Computed values

crystal; space group; theory; result
IrBiY2O8; Cmmm; r2SCAN; "mean phonon frequency (Y) 184 cm-1; mean phonon frequency (Bi) 142 cm-1; mean phonon frequency (Ir) 202 cm-1; mean phonon frequency (O) 413 cm-1"
ordered ZnSn0.5Ge0.5As2; I-4; r2SCAN; "mean phonon frequency (Zn) 148 cm-1; mean phonon frequency (Sn) 138 cm-1; mean phonon frequency (Ge) 188 cm-1; mean phonon frequency (As) 177 cm-1"